Compound; Case; Theory; Remark; Net Rh growth per cycle (400 °C) [atoms/nm²]
Rh-on-Rh(111) thermal ALD with cyclopentadienyl(butadiene)rhodium dosed first, O2 second and NH3 third; doses: 10 Pa for 2 s then 100 Pa for 10 s then 100 Pa for 10 s, with 5 s purges; a mean-field microkinetic model on RPBE//rev-vdW-DF2 (worse than guessing on published processes); "this model missed its lab check; the precursor already loosens a ligand as it lands; the model has no sink for the precursor's carbon, so any that stays limits growth; no growth of Rh; that may be false, as this functional puts deposition too far uphill; the outcome rests on a by-product's vapour pressure, which is very unsure"; -0.084